At the HSE06 hybrid DFT level, SrAsH in R3m, rhombohedral shows a computed bandgap of 1.3 eV.

According to PBEsol+D3(BJ), Sn2Pb3Si3 in Cmm2, orthorhombic ((001) in-plane biaxial strain of +1%) has a computed bandgap of 0.0 eV.

According to HSE06 hybrid DFT, NbW2VC4 in Cmm2, orthorhombic has a computed bandgap of 0.0 eV.

According to HSEsol, Pt3Au6ZnHg2 in Cmm2, orthorhombic ((100) in-plane biaxial strain of +1%) has a computed bandgap of 0.0 eV.

At the rSCAN level, PtPd2Mg in P4/mmm, tetragonal shows a computed bandgap of 0.0 eV.

According to r2SCAN meta-GGA, Rb2KTeH in P4/mmm has a computed bandgap of 2.9 eV.

At the GGA-PBEsol level, BeCa3O4 in I-42m, tetragonal shows a computed bandgap of 3.6 eV.

At the GW (G0W0@r2SCAN) level, Li2Pb2S3 in C2/m, monoclinic shows a computed bandgap of 1.6 eV.